Calculated properties

- CaNiPt₃O₈ [R-3m], neutral Ca on the Pt site, 26-atom supercell: r2SCAN meta-GGA cell spin magnetic moment 4 Bohr magnetons, highest spin magnetic moment among all atomic sites 1.700 Bohr magnetons
- Nb₄ZnAlC₂ [P-6m2], P on the C site, 1 out of 8: HSE06 hybrid DFT average DOS within approximately ±0.4 eV of the Fermi level 0.383 states/eV per atom
- In₅N₂PAs₂ [Imm2], (100) face, t_film = 3.9 Å: r2SCAN meta-GGA surface energy per unit area 0.53 J m-2
- matlockite-type BaFI: mBJ calculated widest DOS gap near the Fermi level E_F 5.072 eV, calculated HOMO-LUMO gap 5.072 eV
- In₄AlPSb₄ [Imm2], (100) face, t_film = 4.4 Å: HSE06 hybrid DFT average distance from each atom to its closest neighbor 2.610 angstrom, height difference between the highest and lowest nuclei in the film 3.039 angstrom, shortest interatomic distance 2.290 angstrom
- Y₄Ru₃Rh [P4/mmm], neutral Rh on the Ru site (site 1 of 3), 32-atom supercell: HSEsol average DOS within approximately ±0.4 eV of the Fermi level 0.455 states/eV per atom
- MgHgS2 [Pmn21]: GGA-PBEsol ΔH_f -0.79 eV per atom
- Y₂ScIrGa₃Ge₂ [Amm2]: r2SCAN meta-GGA Debye temperature derived from elastic moduli 371.6 K
- Sr₈Pd₅Au [I-4]: GGA-PBEsol C33 72.17 GPa, C44 10.19 GPa, Poisson's ratio from the Hill-averaged bulk and shear moduli 0.321
- Hf₄AlC₂Sb [P-6m2], As on the Sb site, 1 out of 4: mBEEF (remark: doubtful: it includes the strain energy of another functional's geometry) energy of substitution -0.51 eV
- K2NaZnF6 [I4/m], Rb substituting for K, 1 in 6: DFT-LDA average DOS within approximately ±0.4 eV of the Fermi level 0.737 states/eV per atom
- ZrMnPt₂ [P4/mmm], neutral Mn on the Pt site, 32-atom supercell: r2SCAN meta-GGA average outward relaxation of the first-neighbor shell around the defect -0.004 angstrom, largest atomic shift in the host crystal 0.029 angstrom
- Mg4ScSe5 [I4/mmm], Ca substituting for Mg (site 2 of 2), 1 in 20: SevenNet-0 (machine-learned potential) energy of substitution -1.50 eV
- PbGe₂Br₆ [R-3m], neutral interstitial Li atom, 36-atom supercell: r²SCANh (remark: doubtful: the cells may differ in a second way, such as a distortion that only some of them made, so their differences needn't come from the stated change) calculated widest DOS gap near the Fermi level E_F 2.771 eV
- KLuO₂ [R-3m], (11-20) face, t_film = 10.1 Å: HSE06 hybrid DFT calculated E_gap 3.39 eV
- TiMnPdCd [Pmmm]: r2SCAN meta-GGA (remark: doubtful) average DOS within approximately ±0.4 eV of the Fermi level 0.685 states/eV per atom, near-E_F spin polarization -27.54 %, highest spin magnetic moment among all atomic sites 3.714 Bohr magnetons
- MoRh2 [Cmcm], neutral Mo vacancy, 36-atom cell: r2SCAN meta-GGA average outward relaxation of the first-neighbor shell around the defect -0.020 angstrom, largest atomic shift in the host crystal 0.108 angstrom
- In₃Se₄ [P-43m], S on the Se site, 1 out of 16: r2SCAN meta-GGA cell parameter a 6.013 angstrom, ⟨d_NN⟩ (dopant site, 3-fold coordination) 2.548 angstrom, change in average atomic volume -0.727 %
- Pt3TeS2Se3 [P3m1], neutral Se vacancy (site 1 of 3), 36-atom cell: BEEF-vdW average DOS within approximately ±0.4 eV of the Fermi level 0.273 states/eV per atom
- FeCoZn [I4mm]: TM average DOS within approximately ±0.2 eV of the Fermi level 0.768 states/eV per atom, mean Fermi speed 3.191 10⁵ m/s, near-E_F spin polarization -56.51 %, highest spin magnetic moment among all atomic sites 2.657 Bohr magnetons
- In₄Ga₂P₃As₃ [P-4m2], neutral vacancy on the As sublattice (next to 4 In), 24-atom host supercell, chemical potentials taken from the elemental phases: PET-OMat-S+D3(BJ) (machine-learned potential) formation energy 1.98 eV
- RhNiSi₄ [R-3m]: GGA-PBEsol volume 14.0 Å^3/atom
- AsS₂ [P2₁], Ga on the S site (site 3 of 8), 1 out of 16: DD-PBE0 calculated widest DOS gap near the Fermi level E_F 0.776 eV, calculated HOMO-LUMO gap 0.750 eV, cell spin magnetic moment 1 Bohr magnetons, highest spin magnetic moment among all atomic sites 0.097 Bohr magnetons
- NaIn₂GaF₆ [Fm-3m], Al on the Ga site, 1 out of 4: HSE06 hybrid DFT calculated widest DOS gap near the Fermi level E_F 4.158 eV, calculated HOMO-LUMO gap 4.158 eV